With DFT-r2SCAN, we obtain for the tetragonal LaTiNbIr2 (101) surface (space group I-4m2) (Ti-terminated, with Ir beneath) a work function of 3.45 eV.
With DFT-r2SCAN, we obtain for the tetragonal MnCo4Ga5 (101) surface (space group P4/mmm) (CoGa-terminated, with CoGa and MnGa beneath) a work function of 4.20 eV.
With DFT-r2SCAN, we obtain for the (001) surface of YSc5In6 (space group Immm) (ending in YScIn2 over Sc2In2) a work function of 3.57 eV.
Calculations on the rhombohedral Sc4PtAg2In (0001) surface (space group R-3m) (Ag-terminated, with Sc beneath) with DFT-r2SCAN yield a work function of 3.51 eV.
Calculations on the tetragonal CaSi3 (101) surface (space group I4/mmm) (terminated by 2 Si, with Ca beneath) with DFT-r2SCAN yield a work function of 4.38 eV.
With DFT-r2SCAN, we obtain for the cubic NaAg2 (100) surface (space group Fd-3m) (terminated by half a plane of Ag, with Na beneath) a work function of 3.45 eV.
Calculations on the tetragonal Y5Rh4Ir (001) surface (space group P4/mmm) (terminated by half a plane of Rh, with Y and Ir beneath) with DFT-r2SCAN yield a work function of 3.59 eV.
Calculations on the (100) surface of ErB2C2 (space group P4/mbm) (ending in Er over B) with DFT-r2SCAN yield a work function of 2.89 eV.
Calculations on the (110) surface of BiMn7O12 (space group Im-3) (ending in 2 O over O, BiMn3, O, 2 O, 2 O and Mn4O) with DFT-r2SCAN yield a work function of 4.90 eV.
With DFT-r2SCAN, we obtain for the (100) surface of PtHg2 (space group P4/mmm) (ending in half a plane of Hg over PtHg) a work function of 4.36 eV.
With DFT-r2SCAN, we obtain for the tetragonal La2PdAu3Ge4 (001) surface (space group P4mm) (terminated by half a plane of La, with Au beneath) a work function of 2.33 eV.
Calculations on the triclinic BiPd2O4 (100) surface (space group P-1) (O-terminated, with O and 3 Pd beneath) with DFT-r2SCAN yield a work function of 5.79 eV.